DFT results

V adatom on freestanding 1H-MoS2 (monolayer) with one Mo atom substituted by Re (at the transition state for passing through) was studied in r2SCAN+rVV10, where its shortest V–S interatomic distance equals 2.34 Å and its sheet deformation energy equals 4.81 eV.